DFT results

Cl₂CuFRb(100) slab (space group I4/mcm), 7.3 Å film | DFT-LDA | work function φ 6.51 eV
F₄O₂Rb₂Te (space group I4/m) | HSE | calculated lowest direct band-gap energy E_dir 5.417 eV